With G0W0@ωB97X-D3(BJ)//ωB97X-D3(BJ), we obtain for gaseous GaCl2(NEt2) (name: dichloro(diethylamido)gallium) (remark: not checked against measurements) a binding energy of occupied level 8 (counted from the highest, with levels of like energy grouped) of 13.2 eV, a binding energy of occupied level 9 (counted from the highest, with levels of like energy grouped) of 13.5 eV, a binding energy of occupied level 10 (counted from the highest, with levels of like energy grouped) of 14.4 eV, a binding energy of occupied level 11 (counted from the highest, with levels of like energy grouped) of 14.4 eV, a binding energy of occupied level 12 (counted from the highest, with levels of like energy grouped) of 15.1 eV and a binding energy of occupied level 13 (counted from the highest, with levels of like energy grouped) of 15.3 eV.

Calculations on gaseous SnMe3(OMe) (name: methoxotrimethyltin) with G0W0@ωB97X-D3(BJ)//ωB97X-D3(BJ) (remark: not checked against measurements) yield a binding energy of occupied level 8 (counted from the highest, with levels of like energy grouped) of 15.0 eV, a binding energy of occupied level 9 (counted from the highest, with levels of like energy grouped) of 16.1 eV, a binding energy of occupied level 10 (counted from the highest, with levels of like energy grouped) of 21.4 eV, a binding energy of occupied level 11 (counted from the highest, with levels of like energy grouped) of 22.1 eV, a binding energy of occupied level 12 (counted from the highest, with levels of like energy grouped) of 22.6 eV and a binding energy of occupied level 13 (counted from the highest, with levels of like energy grouped) of 29.5 eV.

Calculations on gaseous SiF3I (name: trifluoroiodosilane) with G0W0@ωB97X-D3(BJ)//ωB97X-D3(BJ) (remark: not checked against measurements) yield a binding energy of occupied level 8 (counted from the highest, with levels of like energy grouped) of 20.5 eV, a binding energy of occupied level 9 (counted from the highest, with levels of like energy grouped) of 22.5 eV, a binding energy of occupied level 10 (counted from the highest, with levels of like energy grouped) of 38.1 eV and a binding energy of occupied level 11 (counted from the highest, with levels of like energy grouped) of 39.0 eV.

With G0W0@ωB97X-D3(BJ)//ωB97X-D3(BJ), we obtain for gaseous SbMe2(NCO) (name: (isocyanato)dimethylantimony) (remark: not checked against measurements) a binding energy of occupied level 8 (counted from the highest, with levels of like energy grouped) of 15.4 eV, a binding energy of occupied level 9 (counted from the highest, with levels of like energy grouped) of 15.4 eV, a binding energy of occupied level 10 (counted from the highest, with levels of like energy grouped) of 16.9 eV, a binding energy of occupied level 11 (counted from the highest, with levels of like energy grouped) of 18.6 eV, a binding energy of occupied level 12 (counted from the highest, with levels of like energy grouped) of 22.5 eV and a binding energy of occupied level 13 (counted from the highest, with levels of like energy grouped) of 23.2 eV.